First-principles data

Compound  Symmetry  System  Method  Result
SrCuP  P6_3/mmc, hexagonal  Pb_{Cu}, sublattice concentration 1/8  PBEsol  cell length a 4.098 Å; lattice constant c 8.707 Å; mean dopant–neighbour distance over the 3 closest atoms 2.667 Å; per-atom volume change ΔV/V_0 4.786 %
VPdNi2Ge2  P4mm, tetragonal  -  PBEsol  cell length a 3.571 Å; lattice constant c 6.175 Å; mass density 8.858 g/cm³; mean nearest-neighbour distance 2.402 Å; V–neighbour distance averaged over the 9 closest atoms 2.642 Å